Computed values

DFT (LDA) predicts that the strontium zirconium ruthenium oxide Sr2ZrRuO6 (I4/m) has a density of states within about 0.4 eV of the Fermi level of 0.362 states/eV per atom, a spin polarisation near the Fermi level of -38.22 % and a largest spin moment on one atom of 1.250 μB.
DFT (r2SCAN) predicts that a neutral silicon-on-molybdenum antisite defect in ordered W0.5Mo0.5Si2 (P4/mmm) (24-atom simulation cell) has a density of states within about 0.4 eV of the Fermi level of 0.245 states/eV per atom.
DFT (r2SCAN) gives ZrTi3Re8 (P3m1) a density of states within about 0.4 eV of the Fermi level of 0.990 states/eV per atom and an energy of mixing from ZrRe2 and TiRe2 in the P63/mmc structure of 4.172 meV/atom.
DFT (PBE) gives ZrB2 (Cmmm) a density of states within about 0.4 eV of the Fermi level of 0.099 states/eV per atom, a Drude plasma energy (mean over directions) of 4.343 eV and a resistivity times mean free path, ρλ (mean over directions) of 23.67 10⁻¹⁶ Ω m².